{"formula": "rhombohedral SiAsPo3", "sg": "R-3, rhombohedral", "xc": "r2SCAN+rVV10", "wavelength of the reflectance dip [nm]": 700, "R_min at the reflectivity dip [%]": 57}
{"formula": "Ba4AgIn2", "sg": "I4/mmm", "xc": "r²SCAN", "wavelength of the reflectance dip [nm]": 500, "R_min at the reflectivity dip [%]": 37}
{"formula": "cubic HfTaZn4", "sg": "F-43m, cubic", "xc": "r²SCAN", "wavelength of the reflectance dip [nm]": 410, "R_min at the reflectivity dip [%]": 40}
{"formula": "La3Pd3In2Sn", "sg": "Amm2", "xc": "r²SCAN", "wavelength of the reflectance dip [nm]": 400, "R_min at the reflectivity dip [%]": 43}